Relaxed structures from a DFT study of interstitial Li in Ge4Se3S (P-1)

They can include metastable forms and reference structures, such as a clean host or a free molecule. Learned potentials proposed many of the starting structures, and made any amorphous part.

A periodic cell (Ge32LiS8Se24, charge +1), relaxed in r2SCAN+rVV10:
65
Lattice="-11.7588 0.0165 -0.0215 3.5389 -2.9523 -10.8487 -3.7098 -11.5476 0.0072" pbc="T T T"
Ge -11.795 -13.41 -9.612
Ge -5.911 -13.398 -9.616
Ge -6.922 -7.757 -9.554
Ge -9.329 -10.611 -9.459
Ge -3.493 -10.523 -9.519
Ge -1.06 -7.654 -9.526
Ge -4.431 -4.799 -9.484
Ge 1.347 -4.768 -9.517
Se -6.951 -5.204 -9.371
Se -6.003 -10.879 -9.251
Se -8.376 -13.815 -9.242
Se -2.525 -13.793 -9.238
Se -0.099 -10.925 -9.202
Se -9.435 -8.087 -9.237
Se -3.573 -7.999 -9.231
Se -1.141 -5.128 -9.195
S -9.794 -5.248 -7.196
S -8.874 -10.947 -7.072
S -3.056 -10.863 -7.112
S -4.053 -5.133 -7.077
Se -7.529 -2.313 -7.135
Se -1.802 -2.166 -7.077
Se -6.527 -7.984 -7.026
Se -0.63 -8.011 -7.017
Ge -7.335 -4.916 -6.933
Ge -3.091 -13.194 -6.796
Ge -8.753 -13.354 -6.726
Ge -6.495 -10.542 -6.738
Ge -0.637 -10.548 -6.721
Ge -9.849 -7.645 -6.745
Ge -4.005 -7.55 -6.706
Ge -1.677 -4.72 -6.708
Li -9.455 -3.296 -5.895
Ge -10.24 -9.732 -4.124
Ge -4.361 -9.722 -4.13
Ge -7.908 -6.938 -4.148
Ge -2.042 -6.914 -4.119
Ge -5.446 -3.983 -4.143
Ge -3.134 -1.161 -4.148
Ge -12.759 -12.603 -3.995
Se -4.316 -12.281 -3.862
Ge 0.317 -3.934 -3.946
Se -10.227 -12.269 -3.815
S -7.854 -9.344 -3.794
S -1.98 -9.33 -3.779
Se -11.293 -6.453 -3.815
Se -5.389 -6.527 -3.845
S -3.061 -3.574 -3.796
S -9.028 -3.485 -3.606
Se -4.886 -9.363 -1.639
Se -10.777 -9.337 -1.638
Se -8.331 -6.486 -1.636
Se -2.48 -6.445 -1.617
Se -5.933 -3.601 -1.641
Se -11.918 -3.53 -1.552
Se -3.543 -0.698 -1.648
Se -9.473 -0.607 -1.566
Ge -7.403 -9.709 -1.413
Ge -13.304 -9.616 -1.409
Ge -2.682 -3.918 -1.395
Ge -10.842 -6.822 -1.318
Ge -4.97 -6.834 -1.329
Ge -6.035 -1.072 -1.328
Ge -0.235 -0.992 -1.341
Ge -8.404 -3.994 -1.247

A periodic cell (Ge32LiS8Se24, charge +1), relaxed in r2SCAN+rVV10 with forces of up to 0.16 eV/Å left:
65
Lattice="-11.7588 0.0165 -0.0215 3.5389 -2.9523 -10.8487 -3.7098 -11.5476 0.0072" pbc="T T T"
Ge -11.85 -13.427 -9.567
Ge -5.883 -13.412 -9.57
Ge -3.476 -10.557 -9.45
Ge -6.921 -7.75 -9.548
Ge -1.052 -7.642 -9.515
Ge -4.433 -4.818 -9.466
Ge 1.345 -4.723 -9.493
Ge -9.355 -10.631 -9.442
Se -6.961 -5.196 -9.342
Se -8.364 -13.837 -9.239
Se -5.998 -10.884 -9.248
Se -0.129 -10.929 -9.181
Se -9.428 -8.101 -9.235
Se -3.561 -8.016 -9.225
Se -1.145 -5.113 -9.183
Se -2.518 -13.809 -9.036
S -9.807 -5.275 -7.175
S -8.864 -10.96 -7.066
S -4.05 -5.141 -7.065
Se -7.526 -2.313 -7.111
S -3.078 -10.777 -7.023
Se -6.527 -8.005 -7.028
Se -0.631 -7.999 -7.005
Se -1.87 -2.158 -7.02
Ge -7.359 -4.912 -6.891
Ge -6.49 -10.558 -6.744
Ge -0.633 -10.532 -6.691
Ge -9.843 -7.66 -6.743
Ge -4.003 -7.56 -6.714
Ge -1.679 -4.724 -6.693
Ge -5.034 -1.819 -6.729
Ge -3.249 -13.039 -6.406
Li -9.552 -3.255 -6.039
Ge -7.898 -6.963 -4.152
Ge -10.252 -9.724 -4.133
Ge -4.39 -9.664 -4.125
Ge -2.053 -6.898 -4.117
Ge -5.46 -3.988 -4.148
Ge -3.183 -1.168 -4.15
Ge -12.745 -12.621 -4.022
Ge 0.329 -3.933 -3.98
Se -4.349 -12.246 -3.885
Se -10.228 -12.264 -3.816
S -7.865 -9.368 -3.781
S -2.003 -9.309 -3.779
Se -5.383 -6.522 -3.828
Se -11.292 -6.439 -3.832
S -3.079 -3.578 -3.792
S -9.013 -3.504 -3.705
Se -8.345 -6.466 -1.654
Se -4.889 -9.381 -1.619
Se -10.785 -9.334 -1.65
Se -2.489 -6.434 -1.616
Se -5.955 -3.606 -1.643
Se -11.903 -3.533 -1.574
Se -3.554 -0.686 -1.645
Se -9.472 -0.608 -1.584
Ge -7.408 -9.7 -1.397
Ge -13.31 -9.606 -1.415
Ge -2.678 -3.903 -1.393
Ge -10.849 -6.815 -1.334
Ge -4.976 -6.845 -1.308
Ge -8.438 -3.969 -1.321
Ge -6.051 -1.08 -1.322
Ge -0.204 -1.014 -1.318

A periodic cell (Ge32LiS8Se24, charge +1), relaxed in r2SCAN+rVV10:
65
Lattice="-11.7588 0.0165 -0.0215 3.5389 -2.9523 -10.8487 -3.7098 -11.5476 0.0072" pbc="T T T"
Ge -11.776 -13.397 -9.612
Ge -5.804 -13.442 -9.565
Ge -1.14 -7.617 -9.616
Ge -9.372 -10.553 -9.543
Ge -3.493 -10.521 -9.535
Ge -6.973 -7.71 -9.542
Ge -4.492 -4.885 -9.471
Se -8.303 -13.881 -9.351
Ge 1.384 -4.786 -9.442
Se -2.48 -13.8 -9.191
Se -5.976 -10.914 -9.245
Se -0.129 -10.893 -9.242
Se -9.481 -8.049 -9.229
Se -3.632 -8 -9.249
Se -7.021 -5.186 -9.246
Se -1.153 -5.098 -9.232
S -8.778 -11.047 -7.185
S -3.084 -10.861 -7.115
Se -0.72 -7.915 -7.078
S -9.929 -5.168 -7.086
S -4.075 -5.139 -7.073
Se -7.498 -2.305 -7.137
Se -6.549 -8.015 -7.023
Se -1.72 -2.196 -7.036
Ge -4.912 -1.967 -6.907
Ge -0.804 -10.373 -6.817
Ge -7.529 -4.839 -6.76
Ge -2.921 -13.285 -6.694
Ge -6.424 -10.558 -6.741
Ge -9.922 -7.573 -6.73
Ge -4.033 -7.565 -6.716
Ge -1.695 -4.742 -6.716
Li -10.675 -11.719 -5.941
Ge -4.372 -9.736 -4.135
Ge -7.924 -6.926 -4.121
Ge -2.054 -6.916 -4.138
Ge -5.436 -3.953 -4.122
Ge -11.309 -3.936 -4.13
Ge -3.128 -1.175 -4.139
Ge -10.255 -9.673 -3.986
Ge -9.032 -1.138 -4.033
Se -11.291 -6.487 -3.853
Se -4.314 -12.279 -3.837
S -1.98 -9.34 -3.821
Se -5.409 -6.499 -3.837
S -3.045 -3.587 -3.801
S -8.93 -3.539 -3.764
S -7.874 -9.335 -3.75
Se -10.214 -12.243 -3.615
Se -11.855 -3.562 -1.65
Se -4.876 -9.367 -1.642
Se -10.805 -9.296 -1.573
Se -2.469 -6.463 -1.635
Se -8.364 -6.438 -1.626
Se -5.944 -3.626 -1.613
Se -3.488 -0.7 -1.62
Se -9.462 -0.644 -1.594
Ge -13.343 -9.644 -1.453
Ge -7.382 -9.713 -1.385
Ge -8.479 -3.915 -1.388
Ge -2.608 -3.927 -1.421
Ge -10.873 -6.76 -1.332
Ge -4.967 -6.839 -1.326
Ge -0.204 -1.052 -1.322
Ge -5.929 -1.14 -1.105

A periodic cell (Ge32LiS8Se24, charge +1), relaxed in r2SCAN+rVV10 with forces of up to 0.11 eV/Å left:
65
Lattice="-11.7588 0.0165 -0.0215 3.5389 -2.9523 -10.8487 -3.7098 -11.5476 0.0072" pbc="T T T"
Ge -11.829 -13.391 -9.59
Ge -5.935 -13.373 -9.61
Ge -6.94 -7.718 -9.57
Ge -9.358 -10.59 -9.466
Ge -3.505 -10.507 -9.507
Ge -1.078 -7.62 -9.54
Ge -4.46 -4.779 -9.484
Ge 1.315 -4.733 -9.525
Se -6.985 -5.161 -9.365
Se -8.407 -13.799 -9.253
Se -6.02 -10.849 -9.264
Se -9.451 -8.061 -9.252
Se -2.555 -13.769 -9.213
Se -0.131 -10.9 -9.212
Se -3.587 -7.979 -9.237
Se -1.169 -5.094 -9.208
S -9.837 -5.219 -7.195
S -8.887 -10.92 -7.082
S -3.071 -10.822 -7.098
S -4.065 -5.106 -7.082
Se -7.573 -2.278 -7.119
Se -1.846 -2.137 -7.07
Se -6.552 -7.97 -7.045
Se -0.662 -7.983 -7.03
Ge -7.379 -4.884 -6.919
Ge -6.508 -10.524 -6.751
Ge -9.879 -7.615 -6.765
Ge -8.784 -13.328 -6.738
Ge -3.142 -13.138 -6.75
Ge -0.639 -10.518 -6.728
Ge -4.032 -7.522 -6.722
Ge -1.69 -4.7 -6.714
Li -9.532 -3.291 -5.942
Ge -10.276 -9.696 -4.152
Ge -7.924 -6.918 -4.173
Ge -5.487 -3.944 -4.168
Ge -3.167 -1.128 -4.163
Ge -4.407 -9.675 -4.144
Ge -2.069 -6.879 -4.136
Ge -12.767 -12.586 -4.043
Ge 0.301 -3.91 -3.978
Se -4.345 -12.241 -3.885
Se -5.407 -6.483 -3.861
Se -10.238 -12.233 -3.844
S -7.887 -9.325 -3.816
S -2.022 -9.29 -3.801
Se -11.309 -6.423 -3.847
S -3.102 -3.542 -3.818
S -9.034 -3.468 -3.664
Se -10.798 -9.303 -1.667
Se -8.371 -6.438 -1.67
Se -5.967 -3.572 -1.662
Se -3.586 -0.655 -1.668
Se -4.91 -9.339 -1.646
Se -2.518 -6.409 -1.64
Se -11.931 -3.506 -1.583
Se -9.502 -0.576 -1.609
Ge -7.432 -9.666 -1.438
Ge -13.326 -9.583 -1.443
Ge -10.875 -6.787 -1.35
Ge -2.702 -3.881 -1.423
Ge -6.08 -1.042 -1.352
Ge -0.252 -0.969 -1.363
Ge -5.007 -6.808 -1.342
Ge -8.444 -3.945 -1.304

A periodic cell (Ge32LiS8Se24, charge +1), relaxed in r2SCAN+rVV10 with forces of up to 0.19 eV/Å left:
65
Lattice="-11.7588 0.0165 -0.0215 3.5389 -2.9523 -10.8487 -3.7098 -11.5476 0.0072" pbc="T T T"
Ge -5.888 -13.453 -9.52
Ge -11.765 -13.426 -9.537
Ge -6.977 -7.652 -9.528
Ge -1.063 -7.73 -9.501
Ge -4.596 -4.748 -9.55
Ge -3.431 -10.663 -9.436
Ge -9.333 -10.568 -9.45
Ge 1.405 -4.836 -9.435
Se -3.559 -8.116 -9.276
Se -1.127 -5.191 -9.286
Se -2.492 -13.853 -9.21
Se -8.391 -13.799 -9.197
Se -5.957 -10.934 -9.207
Se -0.094 -10.903 -9.212
Se -9.477 -8.035 -9.208
Se -7.076 -5.124 -9.216
S -4.019 -5.223 -7.17
S -2.983 -10.972 -7.05
S -8.871 -10.913 -7.068
S -9.951 -5.146 -7.061
Se -6.511 -8.009 -7.03
Se -1.739 -2.28 -7.027
Se -7.645 -2.205 -7.026
Se -0.645 -8.03 -6.938
Ge -1.601 -4.806 -6.858
Ge -3.993 -7.654 -6.83
Ge -8.838 -13.318 -6.696
Ge -12.355 -10.595 -6.729
Ge -6.484 -10.547 -6.722
Ge -9.858 -7.556 -6.702
Ge -7.568 -4.74 -6.711
Ge 0.779 -1.837 -6.718
Li -3.506 -5.455 -4.852
Ge -1.766 -7.224 -4.364
Ge -6.896 -12.616 -4.11
Ge -4.358 -9.754 -4.134
Ge -10.246 -9.713 -4.116
Ge -7.991 -6.902 -4.133
Ge 0.397 -4.015 -4.147
Ge -9.03 -1.166 -4.147
Ge -5.674 -3.811 -3.969
Se -10.215 -12.266 -3.827
Se -4.353 -12.286 -3.822
S -1.914 -9.494 -3.794
S -7.872 -9.309 -3.787
Se -11.173 -6.561 -3.831
S -8.99 -3.581 -3.794
Se -5.502 -6.412 -3.75
S -3.221 -3.454 -3.69
Se -2.463 -6.484 -1.77
Se -11.882 -3.609 -1.674
Se -10.746 -9.384 -1.609
Se -4.86 -9.357 -1.645
Se -8.377 -6.435 -1.615
Se -9.469 -0.707 -1.635
Se -3.602 -0.633 -1.624
Se -6.068 -3.53 -1.516
Ge -13.266 -9.715 -1.392
Ge -7.39 -9.648 -1.408
Ge -2.614 -4.012 -1.351
Ge -8.598 -3.908 -1.397
Ge -10.857 -6.858 -1.275
Ge -4.898 -6.841 -1.28
Ge -0.22 -1.097 -1.319
Ge -6.11 -0.975 -1.314

A periodic cell (Ge72LiS18Se54, charge +1), relaxed in r2SCAN+rVV10:
145
Lattice="7.2487 8.5952 -10.8559 7.1351 8.7137 10.8612 10.3895 -8.62 10.8881" pbc="T T T"
S 5.654 6.302 -7.165
Se 7.929 9.22 -7.099
Ge 8.114 6.607 -6.924
Ge 7.562 4.632 -4.099
Ge 10.01 7.589 -4.099
Ge 12.343 10.394 -4.105
Se 10.089 5.036 -3.843
S 12.394 7.967 -3.787
Se 4.699 2.167 -1.628
Se 10.584 2.157 -1.625
Se 7.135 5.039 -1.597
Se 13.001 5.062 -1.615
Se 9.531 7.93 -1.597
Se 11.913 10.845 -1.617
Ge 8.06 1.839 -1.419
Ge 13.93 1.829 -1.418
Ge 2.17 1.851 -1.44
Ge 12.851 7.604 -1.417
Ge 11.766 13.39 -1.433
Ge 4.614 4.692 -1.319
Ge 10.493 4.69 -1.34
Ge 9.409 10.475 -1.326
Ge 7.045 7.55 -1.233
Ge 6.075 1.062 1.344
Ge 11.892 1.083 1.317
Ge 17.796 1.053 1.308
Ge 15.69 12.504 1.329
Ge 8.49 3.914 1.446
Ge 14.328 3.943 1.394
Ge 10.855 6.834 1.36
Ge 16.732 6.799 1.379
Ge 13.284 9.662 1.43
Se 15.645 15.063 1.491
Se 3.574 0.67 1.619
Se 9.404 0.686 1.64
Se 15.283 0.696 1.604
Se 11.809 3.614 1.636
Se 8.344 6.46 1.64
Se 14.216 6.468 1.644
Se 13.166 12.201 1.626
Se 5.963 3.594 1.651
Se 17.721 3.565 1.674
Se 16.649 9.331 1.67
Se 10.757 9.366 1.654
S 4.146 -2.226 3.788
S 10.05 -2.215 3.831
Se 12.289 0.741 3.839
S 3.059 3.529 3.812
S 8.921 3.562 3.817
S 14.758 3.587 3.789
S 7.851 9.334 3.823
S 13.72 9.323 3.811
Se 6.459 0.718 3.855
Se 17.135 6.444 3.886
Se 5.381 6.486 3.875
Se 11.251 6.493 3.865
Se 16.066 12.242 3.852
Se 10.207 12.268 3.866
Ge 14.726 1.24 4.035
Ge 6.53 -1.831 4.149
Ge 3.189 1.11 4.116
Ge 8.979 1.14 4.142
Ge 5.444 3.932 4.143
Ge 11.306 3.943 4.145
Ge 7.907 6.908 4.142
Ge 13.774 6.901 4.146
Ge 10.238 9.709 4.148
Ge 12.742 12.596 4.12
Ge 12.425 -1.833 4.157
Ge 17.181 3.899 4.159
Ge 19.668 6.874 4.17
Ge 16.102 9.683 4.155
Li 16.393 -0.385 5.026
Ge 6.189 -3.982 6.746
Ge 8.664 -1.02 6.738
Ge 7.572 4.765 6.726
Ge 9.903 7.574 6.733
Ge 15.787 7.553 6.75
Ge 12.371 10.544 6.746
Ge 18.252 10.522 6.744
Ge 12.057 -3.972 6.784
Ge 10.979 1.789 6.764
Ge 13.454 4.759 6.753
Ge 19.322 4.751 6.777
Ge 16.825 1.862 6.918
Se 8.717 -3.57 7.025
Ge 14.429 -0.993 6.955
Se 7.622 2.21 7.011
Se 13.514 2.201 7.031
Se 12.43 7.992 7.012
Se 18.309 7.97 7.03
Se 14.582 -3.537 7.079
S 11.051 -0.633 7.095
Se 19.359 2.194 7.067
S 9.96 5.145 7.066
S 15.84 5.126 7.094
S 21.707 5.121 7.091
S 14.757 10.925 7.069
S 20.636 10.901 7.074
S 16.849 -0.585 7.293
Se 9.207 -6.443 9.238
Se 8.127 -0.668 9.225
Se 10.544 2.236 9.247
Se 7.041 5.115 9.208
Se 12.924 5.105 9.237
Se 9.46 8.024 9.217
Se 15.345 8.011 9.238
Se 11.614 -3.536 9.275
Se 18.802 5.104 9.266
Se 21.223 8 9.252
Se 13.946 -0.645 9.377
Se 16.393 2.279 9.359
Ge 10.395 4.782 9.43
Ge 9.104 -3.911 9.528
Ge 11.411 -0.997 9.483
Ge 8.031 1.865 9.511
Ge 16.269 4.83 9.478
Ge 12.837 7.645 9.513
Ge 18.715 7.638 9.533
Ge 6.949 7.653 9.484
Ge 13.865 1.917 9.551
Ge 14.299 3.987 12.245
Ge 22.585 6.864 12.236
Ge 13.008 -4.717 12.333
Ge 15.365 -1.792 12.27
Ge 11.926 1.064 12.325
Ge 17.805 1.076 12.349
Ge 20.179 3.982 12.253
Ge 10.93 6.84 12.258
Ge 16.73 6.857 12.318
Se 12.856 -2.175 12.539
Se 11.784 3.613 12.514
Se 17.67 3.621 12.538
Se 14.21 6.522 12.526
Se 20.084 6.524 12.531
Se 15.277 0.746 12.552
S 12.358 0.706 14.691
Se 14.701 3.651 14.742
Ge 14.746 1.094 15.034
Ge 11.348 4.064 15.001
Ge 17.232 4.066 15.026
Ge 14.404 -1.047 17.615
Ge 16.878 1.928 17.61
Se 16.933 -0.627 17.879
S 19.264 2.319 17.945

A periodic cell (Ge32LiS8Se24, charge +1), relaxed in r2SCAN+rVV10:
65
Lattice="-11.7588 0.0165 -0.0215 3.5389 -2.9523 -10.8487 -3.7098 -11.5476 0.0072" pbc="T T T"
Li 0.522 -8.996 -10.426
Ge -11.719 -13.506 -9.522
Ge -5.873 -13.418 -9.55
Ge -6.926 -7.67 -9.535
Ge -3.399 -10.555 -9.436
Ge -1.243 -7.509 -9.436
Ge -4.549 -4.782 -9.446
Ge 1.342 -4.836 -9.398
Ge -9.156 -10.693 -9.258
Se -8.376 -13.791 -9.22
Se -2.472 -13.85 -9.207
Se -5.918 -10.888 -9.218
Se -3.638 -7.999 -9.193
Se -7.067 -5.145 -9.228
Se -1.219 -5.074 -9.154
Se 0.031 -11.005 -9.077
Se -9.379 -8.109 -9.084
S -2.98 -10.925 -7.057
S -4.133 -5.108 -7.054
Se -6.535 -7.997 -7.018
Se -0.674 -7.985 -6.968
S -9.971 -5.133 -7.045
Se -7.587 -2.25 -7.025
Se -1.739 -2.169 -7.03
S -8.781 -10.978 -6.935
Ge -2.922 -13.341 -6.704
Ge -6.389 -10.542 -6.688
Ge -4.064 -7.514 -6.671
Ge -7.569 -4.779 -6.721
Ge -1.766 -4.685 -6.653
Ge -5.053 -1.864 -6.695
Ge -12.386 -10.516 -6.622
Ge -9.917 -7.518 -6.587
Ge -1.92 -7.039 -4.435
Ge -4.343 -9.759 -4.169
Ge -11.31 -3.947 -4.175
Ge -6.845 -12.642 -4.148
Ge -10.229 -9.738 -4.129
Ge -7.977 -6.917 -4.149
Ge -5.508 -3.907 -4.139
Ge -8.996 -1.147 -4.15
S -1.94 -9.411 -3.853
Se -11.232 -6.496 -3.871
Se -5.455 -6.475 -3.93
S -3.101 -3.514 -3.887
Se -10.192 -12.277 -3.831
Se -4.315 -12.285 -3.846
S -7.856 -9.326 -3.798
S -8.931 -3.559 -3.811
Se -2.506 -6.422 -1.903
Se -4.869 -9.337 -1.684
Se -11.875 -3.575 -1.691
Se -9.437 -0.655 -1.654
Se -10.76 -9.355 -1.646
Se -8.364 -6.443 -1.636
Ge -2.637 -3.882 -1.567
Se -5.975 -3.584 -1.622
Se -3.551 -0.677 -1.644
Ge -13.289 -9.663 -1.475
Ge -5.012 -6.822 -1.495
Ge -7.386 -9.689 -1.431
Ge -8.505 -3.905 -1.434
Ge -10.864 -6.832 -1.341
Ge -0.178 -1.059 -1.348
Ge -6.052 -1.045 -1.335

A periodic cell (Ge32LiS8Se24, charge +1), relaxed in HSE06:
65
Lattice="-11.7588 0.0165 -0.0215 3.5389 -2.9523 -10.8487 -3.7098 -11.5476 0.0072" pbc="T T T"
Ge -11.793 -13.405 -9.603
Ge -5.912 -13.389 -9.602
Ge -9.329 -10.599 -9.455
Ge -3.488 -10.525 -9.514
Ge -6.926 -7.738 -9.547
Ge -1.066 -7.651 -9.521
Ge -4.437 -4.794 -9.481
Ge 1.345 -4.769 -9.516
Se -6.954 -5.189 -9.372
Se -8.375 -13.813 -9.235
Se -2.524 -13.792 -9.247
Se -6 -10.87 -9.246
Se -0.098 -10.918 -9.205
Se -9.434 -8.074 -9.234
Se -3.576 -8.003 -9.226
Se -1.144 -5.121 -9.2
S -9.79 -5.233 -7.203
S -8.872 -10.943 -7.079
S -3.051 -10.867 -7.115
S -4.061 -5.133 -7.089
Se -7.543 -2.315 -7.137
Se -1.811 -2.168 -7.074
Se -6.535 -7.984 -7.031
Se -0.643 -8.007 -7.019
Ge -7.341 -4.909 -6.933
Ge -3.094 -13.194 -6.813
Ge -8.766 -13.342 -6.73
Ge -6.498 -10.538 -6.744
Ge -0.635 -10.543 -6.728
Ge -9.863 -7.632 -6.747
Ge -4.015 -7.54 -6.714
Ge -1.692 -4.725 -6.722
Li -9.467 -3.295 -5.897
Ge -10.235 -9.733 -4.112
Ge -4.357 -9.723 -4.117
Ge -7.896 -6.947 -4.142
Ge -2.036 -6.925 -4.112
Ge -5.432 -3.985 -4.132
Ge -3.119 -1.168 -4.141
Ge -12.745 -12.611 -3.995
Se -4.304 -12.28 -3.855
Ge 0.323 -3.945 -3.941
Se -10.211 -12.271 -3.814
S -7.855 -9.346 -3.786
S -1.981 -9.332 -3.767
Se -11.285 -6.461 -3.812
Se -5.377 -6.526 -3.844
S -3.056 -3.574 -3.786
S -9.031 -3.487 -3.615
Se -3.548 -0.697 -1.652
Se -4.884 -9.373 -1.634
Se -10.777 -9.349 -1.635
Se -8.335 -6.485 -1.637
Se -2.483 -6.45 -1.622
Se -5.932 -3.608 -1.638
Se -11.916 -3.539 -1.551
Se -9.473 -0.611 -1.568
Ge -7.401 -9.709 -1.418
Ge -13.304 -9.625 -1.41
Ge -2.677 -3.922 -1.4
Ge -10.842 -6.833 -1.323
Ge -4.969 -6.844 -1.336
Ge -8.407 -3.991 -1.264
Ge -6.037 -1.078 -1.335
Ge -0.229 -1.003 -1.347

A periodic cell (Ge32LiS8Se24, net moment 1 μB), relaxed in HSE06:
65
Lattice="-11.7588 0.0165 -0.0215 3.5389 -2.9523 -10.8487 -3.7098 -11.5476 0.0072" pbc="T T T"
Ge -11.808 -13.399 -9.613
Ge -5.912 -13.394 -9.619
Ge -6.92 -7.742 -9.554
Ge -9.336 -10.603 -9.466
Ge -3.494 -10.532 -9.525
Ge -1.069 -7.644 -9.531
Ge -4.428 -4.804 -9.501
Ge 1.335 -4.765 -9.535
Se -6.947 -5.19 -9.373
Se -6.007 -10.872 -9.254
Se -8.374 -13.817 -9.249
Se -2.534 -13.788 -9.238
Se -0.108 -10.911 -9.206
Se -9.431 -8.078 -9.24
Se -3.581 -8.004 -9.231
Se -1.153 -5.115 -9.196
S -9.776 -5.245 -7.214
S -8.871 -10.939 -7.079
S -3.062 -10.856 -7.108
S -4.07 -5.119 -7.084
Se -7.536 -2.32 -7.142
Se -1.825 -2.158 -7.07
Se -6.543 -7.983 -7.021
Se -0.64 -8.009 -7.017
Ge -7.325 -4.924 -6.926
Ge -3.111 -13.184 -6.789
Ge -8.759 -13.347 -6.733
Ge -6.497 -10.546 -6.738
Ge -0.646 -10.544 -6.718
Ge -9.853 -7.639 -6.746
Ge -4.021 -7.534 -6.704
Ge -1.701 -4.719 -6.703
Li -9.464 -3.299 -5.902
Ge -7.888 -6.949 -4.152
Ge -5.424 -3.986 -4.15
Ge -10.231 -9.731 -4.121
Ge -4.353 -9.718 -4.128
Ge -2.032 -6.926 -4.112
Ge -3.115 -1.174 -4.148
Ge -12.759 -12.606 -3.998
Se -4.299 -12.279 -3.868
Se -5.365 -6.53 -3.851
Ge 0.307 -3.931 -3.942
Se -10.22 -12.27 -3.814
S -7.849 -9.352 -3.789
S -1.976 -9.341 -3.775
Se -11.282 -6.453 -3.815
S -3.049 -3.585 -3.79
S -9.048 -3.483 -3.605
Se -10.774 -9.355 -1.632
Se -4.879 -9.374 -1.632
Se -8.324 -6.489 -1.634
Se -2.48 -6.444 -1.611
Se -5.917 -3.61 -1.639
Se -3.536 -0.699 -1.647
Se -9.478 -0.61 -1.565
Se -11.921 -3.54 -1.54
Ge -7.397 -9.707 -1.402
Ge -13.305 -9.621 -1.402
Ge -2.684 -3.913 -1.379
Ge -10.833 -6.837 -1.318
Ge -4.967 -6.84 -1.325
Ge -6.027 -1.082 -1.326
Ge -0.239 -1 -1.337
Ge -8.387 -3.993 -1.244

A periodic cell (Ge32LiS8Se24, charge +1), relaxed in DD-RSH-CAM:
65
Lattice="-11.7588 0.0165 -0.0215 3.5389 -2.9523 -10.8487 -3.7098 -11.5476 0.0072" pbc="T T T"
Ge -11.796 -13.406 -9.613
Ge -5.914 -13.39 -9.614
Ge -6.927 -7.74 -9.557
Ge -9.327 -10.603 -9.458
Ge -3.487 -10.526 -9.52
Ge -1.066 -7.65 -9.531
Ge -4.435 -4.798 -9.485
Ge 1.347 -4.771 -9.521
Se -6.955 -5.189 -9.375
Se -8.379 -13.814 -9.234
Se -2.528 -13.792 -9.244
Se -6.002 -10.868 -9.246
Se -0.099 -10.917 -9.205
Se -9.436 -8.075 -9.233
Se -3.579 -8 -9.225
Se -1.147 -5.119 -9.2
S -9.787 -5.233 -7.201
S -8.873 -10.942 -7.073
S -3.051 -10.861 -7.112
S -4.063 -5.132 -7.083
Se -7.546 -2.314 -7.138
Se -1.817 -2.166 -7.074
Se -6.539 -7.98 -7.029
Se -0.646 -8.003 -7.019
Ge -7.338 -4.913 -6.927
Ge -3.097 -13.19 -6.801
Ge -8.767 -13.342 -6.718
Ge -6.499 -10.538 -6.734
Ge -0.635 -10.542 -6.719
Ge -9.862 -7.63 -6.736
Ge -4.015 -7.539 -6.701
Ge -1.693 -4.725 -6.711
Li -9.466 -3.297 -5.898
Ge -7.896 -6.948 -4.155
Ge -3.118 -1.17 -4.153
Ge -10.235 -9.735 -4.122
Ge -4.357 -9.723 -4.126
Ge -2.035 -6.927 -4.123
Ge -5.432 -3.986 -4.142
Ge -12.746 -12.612 -4.003
Se -4.3 -12.282 -3.858
Ge 0.322 -3.944 -3.947
Se -10.208 -12.275 -3.815
S -7.854 -9.347 -3.79
S -1.98 -9.333 -3.772
Se -11.282 -6.463 -3.813
Se -5.373 -6.529 -3.844
S -3.054 -3.576 -3.791
S -9.031 -3.487 -3.618
Se -3.543 -0.697 -1.653
Se -10.775 -9.351 -1.635
Se -4.882 -9.376 -1.633
Se -8.333 -6.487 -1.64
Se -2.479 -6.449 -1.623
Se -5.928 -3.61 -1.638
Se -9.471 -0.61 -1.567
Se -11.914 -3.539 -1.548
Ge -7.403 -9.708 -1.413
Ge -13.306 -9.622 -1.406
Ge -2.679 -3.919 -1.396
Ge -10.841 -6.832 -1.313
Ge -4.967 -6.843 -1.325
Ge -8.408 -3.99 -1.257
Ge -6.035 -1.078 -1.325
Ge -0.228 -1.001 -1.338

A periodic cell (Ge32LiS8Se24, net moment 1 μB), relaxed in DD-RSH-CAM:
65
Lattice="-11.7588 0.0165 -0.0215 3.5389 -2.9523 -10.8487 -3.7098 -11.5476 0.0072" pbc="T T T"
Ge -11.808 -13.401 -9.623
Ge -5.913 -13.395 -9.63
Ge -6.919 -7.745 -9.564
Ge -9.333 -10.605 -9.469
Ge -3.491 -10.533 -9.531
Ge -1.069 -7.645 -9.541
Ge -4.426 -4.807 -9.504
Ge 1.337 -4.766 -9.539
Se -6.947 -5.192 -9.375
Se -6.008 -10.871 -9.254
Se -8.377 -13.817 -9.248
Se -2.537 -13.787 -9.237
Se -0.109 -10.911 -9.205
Se -9.433 -8.077 -9.239
Se -3.584 -8.001 -9.229
Se -1.155 -5.114 -9.196
S -9.774 -5.244 -7.212
S -8.873 -10.939 -7.074
S -3.062 -10.851 -7.105
S -4.073 -5.118 -7.079
Se -7.539 -2.319 -7.142
Se -1.831 -2.156 -7.069
Se -6.547 -7.98 -7.019
Se -0.642 -8.004 -7.016
Ge -7.322 -4.926 -6.921
Ge -3.114 -13.181 -6.778
Ge -8.76 -13.347 -6.722
Ge -6.498 -10.545 -6.73
Ge -0.646 -10.542 -6.709
Ge -9.852 -7.638 -6.736
Ge -4.021 -7.533 -6.692
Ge -1.703 -4.719 -6.693
Li -9.463 -3.3 -5.904
Ge -7.888 -6.951 -4.163
Ge -5.422 -3.987 -4.159
Ge -3.115 -1.175 -4.159
Ge -10.23 -9.732 -4.13
Ge -4.352 -9.719 -4.137
Ge -2.032 -6.927 -4.123
Ge -12.761 -12.606 -4.005
Se -4.294 -12.283 -3.871
Se -5.361 -6.534 -3.851
Ge 0.306 -3.931 -3.948
Se -10.217 -12.275 -3.816
S -7.848 -9.354 -3.793
S -1.974 -9.341 -3.78
Se -11.278 -6.456 -3.816
S -3.046 -3.586 -3.795
S -9.048 -3.483 -3.608
Se -10.774 -9.355 -1.633
Se -4.878 -9.375 -1.631
Se -8.322 -6.491 -1.636
Se -2.478 -6.444 -1.612
Se -5.914 -3.611 -1.639
Se -3.532 -0.7 -1.648
Se -9.477 -0.61 -1.564
Se -11.921 -3.538 -1.538
Ge -7.399 -9.706 -1.398
Ge -13.308 -9.619 -1.398
Ge -2.687 -3.91 -1.375
Ge -10.832 -6.835 -1.309
Ge -4.967 -6.838 -1.314
Ge -6.026 -1.081 -1.317
Ge -0.24 -0.997 -1.328
Ge -8.388 -3.992 -1.238
